- gas-phase dissociative ionization e⁻ + SiPh → Si + Ph⁺ + 2 e⁻: B2GP-PLYP-D3(BJ)//ωB97X-D3(BJ) (remark: not checked against measurements) thermochemical threshold energy at 0 K 11.76 eV
- gaseous Si(CH2tBu)F3⁻, doublet, anion of: trifluoro(neopentyl)silane: ωB97X-D3(BJ) (remark: the ion is at best metastable) lowest Hirshfeld spin population on one F atom 0.02, highest Hirshfeld spin population on one F atom 0.10
- HCl adsorbed on GaN(0001), with OH on three in four of the top Ga atoms and H2O on the rest, coverage 0.95 per nm², intact: HSE06-D3//r2SCAN+rVV10 (remark: not checked against measurements; the slab has an unscreened polarization field; the surface is metastable, as it has a lower form; at best metastable, as a reacted form is lower in r2SCAN+rVV10) adsorption energy (negative if bound) -0.47 eV
- an O vacancy with added NH near the interface of amorphous HfO2 on amorphous In2O3, 5.4 Å into the amorphous HfO2 from interface 1: HSE06 (remark: one site in one model; the passivant doesn't stay bonded at the defect) net spin moment (charge state +3) 1 μB, largest Hirshfeld spin of one atom, on N (charge state +3) 0.54 μB
- clean C54-TiSi2(001), ethanol adsorbed, at a gas pressure of 10 Pa, in a 1.57 nm² simulation cell: transition-state theory on r2SCAN+rVV10 (remark: not checked against measurements; the slab has a lower form) log10 of the equilibrium fractional coverage by the intact molecule, ignoring reactions (250 °C) -0.9
- reaction HMe-amd* → Me-amd* + H* on Ni/Si-terminated NiSi(111), HMe-amd: N,N'-dimethylacetamidine, Me-amd: N,N'-dimethylacetamidinate: r2SCAN+rVV10//rev-vdW-DF2 (remark: the same calculation in rev-vdW-DF2 missed its lab check) activation barrier from the adsorbed reactant 0.76 eV, energy of the transition state relative to the gas-phase reactant -2.06 eV
- BeO (P6_3mc, No. 186), extrinsic stacking fault (ESF) on (0001): HSE06 on r2SCAN geometries step in an electron's potential energy across the fault (going towards the cation face) -0.398 eV
- amorphous Si3N4 film surface with NH2 and NH site densities of 4.3 and 4.3 nm⁻², respectively, CF3COOH adsorbed, at a gas pressure of 10 Pa, in a 1.16 nm² simulation cell: transition-state theory on rev-vdW-DF2//r2SCAN+rVV10 (remark: not checked against measurements; one patch of a glass that a learned potential made; the slab has a lower form) log10 of the equilibrium fractional coverage by the intact molecule, ignoring reactions (250 °C) -5.5
- clean Mo(110) surface, reaction OctSH → C8H17S* + H* (by C-H scission; OctSH = 1-octanethiol), supercell area of 1.54 nm²: RPBE//r2SCAN+rVV10 (remark: r2SCAN+rVV10 missed its lab check on barriers) activation barrier (from the adsorbed state) 0.92 eV, transition-state energy (relative to the separated reactants) 0.54 eV
- Cu2As (P4/nmm), (100) top surface, current along [010], single crystal with fully diffuse surfaces: r2SCAN + a Boltzmann size-effect model (remark: not checked against measurements; its bulk resistivity comes from a calculation that missed its lab check) thin-film resistivity at 295 K (5 nm thick) 21.6 μΩ cm, thin-film resistivity at 295 K (10 nm thick) 16.8 μΩ cm, thin-film resistivity at 295 K (20 nm thick) 14.4 μΩ cm
- Cu substituting for one Sc atom in the outermost atomic layer of Sc-terminated ScSi(010), axes c < a < b: rev-vdW-DF2 height of Cu above the clean surface's top atoms -0.54 Å, displacement of Cu from the lattice site 0.54 Å, distance from Cu to the nearest Si 2.51 Å, distance from Cu to the nearest Sc 2.79 Å, Bader charge of Cu -0.11 e, largest displacement of a host atom 0.04 Å
- ZnSe, W at an interstitial site, μ_i = μ_i(pure element) for every species: rev-vdW-DF2 with HSE06 band edges (remark: a lower state may be missing; not checked against measurements) formation energy with Fermi level in mid gap 5.32 eV, most stable charge with Fermi level in mid gap 2 e
- InP (F-43m), in tension along [221], other stresses relaxed: HSE06 on r2SCAN geometries (remark: the same calculation in r2SCAN missed its lab check) ideal tensile strength (estimated at r2SCAN's peak strain) 12.7 GPa
- baddeleyite-type HfO2, H at an interstitial site neighboring Sr at the Hf position, charge -1, C1 symmetry, local vibrational mode: the highest of 2, mainly a stretch of O-H: r2SCAN (remark: the neighbours' giving way would lower it by roughly 1%) anharmonic fundamental wavenumber (along this mode alone) 3429 cm-1, anharmonic first-overtone wavenumber 6669 cm-1, anharmonic fundamental wavenumber (with D in place of H) 2530 cm-1, anharmonic H/D wavenumber ratio 1.356, anharmonic change of the wavenumber (from the harmonic one) -5.0 %
- HfZrO4 (Cmmm, No. 65), Er at the Zr position: r2SCAN with HSE06 band edges (remark: a further charge may be stable; this method missed its lab check) highest stable charge 0.00 e, lowest stable charge -1 e
- Si2ON2 (Cmc21), Pt on Si's site, with the pure elements as reservoirs: r2SCAN with HSE06 band edges (remark: not converged with the cell's size; not checked against measurements) formation energy with Fermi level in mid gap 8.76 eV, most stable charge with Fermi level in mid gap -1 e
- clean W(110) surface, tetrakis(tert-butoxo)hafnium adsorbed on a full inhibitor layer of 3-hexyne (bound by hexyne → C6H9* + ½ H2; 3.4 per nm²), supercell area of 1.48 nm²: r2SCAN+rVV10 (remark: not checked against measurements) molecular adsorption energy (negative if bound) -0.86 eV
- the gas-phase dissociative ionization e⁻ + MoEtCl4 → MoEtCl3 + Cl⁺ + 2 e⁻: PBE0-D3(BJ)//ωB97X-D3(BJ) (remark: not checked against measurements) thermochemical threshold energy at 0 K 15.13 eV
- bare buckled-dimer Si(100), p(2×2) cell, following bromine adsorption to 8.5 × 10¹⁴ cm⁻², cell area 1.18 nm²: r2SCAN+rVV10 (remark: a rebuilt layer, which a real surface needn't reach) mean Bader charge (added Br bonded to 1 Si) -0.68 e, mean Br-Si bond length (added Br bonded to 1 Si) 2.222 Å
- N-decorated O vacancy near the interface of amorphous HfO2 on amorphous In3GaZn2O8, distance from interface 2 into the amorphous HfO2: 0.0 Å: HISS (remark: one site in one model; not checked against measurements) binding energy (positive if bound) relative to a free N atom (charge 0 before and after) 4.03 eV
- amorphous SiO2 with 4.1 OH per nm², trimethylindium adsorbed on a full inhibitor layer of (dimethylamino)trimethylsilane (bound by SiMe3(NMe2) + H* → SiC3H9* + C2H7N; 2.8 per nm²), 1.45 nm² cell: r2SCAN+rVV10 (remark: not checked against measurements; one patch of a glass that a learned potential made; the slab has a lower form) molecular adsorption energy (negative if bound) -0.61 eV
- tetragonal P42/nmc ZrO2 co-doped with Gd on 3.12% of cation sites and F on 1.56% of anion sites, zero external stress, random alloy modelled by one Zr31GdO63F SQS: r2SCAN+rVV10 (remark: not checked against measurements; 4f levels left out) computed band gap (counting any defect levels) 4.6 eV
- SrPtGe (P2_13, No. 198), r2SCAN-optimized geometry: r2SCAN mean Fermi velocity 6.24 ×10⁵ m/s
- a-InGaZnO4 with an OH site density of 6.9 sites/nm², reaction O-H* + Ru(EtCp)2 → O-Ru(EtCp)* + EtCpH (Ru(EtCp)2 = bis(ethylcyclopentadienyl)ruthenium) at a full inhibitor layer of (dimethylamino)trimethylsilane (bound by SiMe3(NMe2) + H* → SiC3H9* + C2H7N; 3.4 per nm²), supercell area of 1.16 nm²: optB88-vdW//r2SCAN+rVV10 (remark: not checked against measurements; from a constrained structure, not a true saddle; one patch of a glass that a learned potential made; the slab has a lower form) transition-state energy (relative to the separated reactants) 4.17 eV, shift of the transition-state energy by the inhibitor (inhibited less uninhibited surface, each at its best site) 3.85 eV